DFT results

orthorhombic tridymite (SiO$_2$) (C222$_1$), shear strain of +5.4% between the [001] and [100] directions by N12 → E(ε) − E(0) 3.888 meV atom⁻¹, shearing stress (τ) 1.866 GPa
cubic RhNi$_7$ intermetallic (Fm$\bar{3}$m), -1.6% biaxial strain parallel to (001) by DFT-LDA → E(ε) − E(0) 5.550 meV atom⁻¹, average in-plane stress (tensile positive) -5.386 GPa